Calculated properties

* Ge9Si7 (space group P3m1): LAK (remark: doubtful: it includes the strain energy of another functional's geometry) E_f 0.04 eV per atom
* Ti2P (space group Pnma): r2SCAN+rVV10 (remark: doubtful: it includes the strain energy of another functional's geometry) E_f -1.19 eV per atom
* Ta5WMo4 (space group P4/mmm): AM05 (remark: doubtful: it includes the strain energy of another functional's geometry) E_f -0.16 eV per atom
* PtO (space group Fm-3m): LDA (remark: doubtful: it includes the strain energy of another functional's geometry) E_f 0.39 eV per atom; vs experiment: PtO (P42/mmc): formation enthalpy -71.18 kJ/mol (298 K)